Calculated properties

compound	symmetry	method	cell volume per atom [Å^3/atom]
PbHg2Te3	P-3m1, #164	r2SCAN+rVV10	30